DFT results

crystal  symmetry  system  functional  remark  result
HfSn3O8  Cmmm  -  PBE  -  atomic volume 13 Å3/atom
RbCuTe  P4/nmm  (100) surface, 4.7 Å film  PBEsol  doubtful: it includes the strain energy of another functional's geometry  surface formation energy 0.2 J m-2
hcp Gd  P63/mmc  -  revPBE  doubtful  DOS near E<sub>F</sub> (about ±0.2 eV) 0.885 states/eV per atom; spin polarization near E<sub>F</sub> -8.92 %
orthorhombic CaMg<sub>3</sub>H<sub>8</sub> (calcium magnesium hydride)  Immm, No. 71  point defect V<sub>Mg</sub><sup>×</sup> (site 1 of 2), 24-atom host supercell  HSEsol  -  computed largest eigenvalue gap in the neighborhood of the Fermi level 1.406 eV; computed HOMO-LUMO gap 1.406 eV
Ge2SSe  Pmc21  sheet, 1 layer  PBEsol  -  CBM depth below vacuum 3.5 eV
orthorhombic CrB(0 0 1) slab  -  film thickness 5.8 Å  rev-vdW-DF2  doubtful: it includes the strain energy of another functional's geometry  surface formation energy 4.3 J m-2
intermetallic RuRhAl<sub>2</sub>  -  (110)-cut slab, thickness ≈ 10 Å  WC  -  DOS near E<sub>F</sub> (about ±0.2 eV) 0.594 states/eV per atom
ZrTaN2  P-3m1  (10-10) surface, 10.4 Å film  optB88-vdW  doubtful: it includes the strain energy of another functional's geometry  surface formation energy 2.0 J m-2
HfSi2GeO8  P-1  -  PBE  -  directionally averaged hole effective mass (harmonic mean) 1.600 m0
monoclinic In<sub>3</sub>GaTe<sub>2</sub>Se<sub>2</sub>  Cm, No. 8  nanosheet, 2-layer-thick film  LDA  doubtful  CBM depth below vacuum 4.7 eV
orthorhombic Cs<sub>2</sub>AgAuO<sub>2</sub> (cesium silver gold oxide)  Fmmm, No. 69  -  r²SCAN+rVV10  -  atomic volume 26 Å3/atom
rhombohedral Ti<sub>3</sub>N<sub>2</sub> (titanium nitride)  R-3c, No. 167  (0001) surface plane, film thickness 9.5 Å  r²SCAN+rVV10  -  vacuum work function 4.6 eV